Within PBE, NbWO5 (Amm2, No. 38) (remark: doubtful: it includes the strain energy of another functional's geometry) is found to have a heat of formation of -2.4 eV/atom.

InLi3O2 (Cmce) was studied in SevenNet-0 (machine-learned potential) (remark: doubtful: it relaxed to a cell whose proportions differ from the given one's by over 8%), where its heat of formation equals -1.3 eV/atom.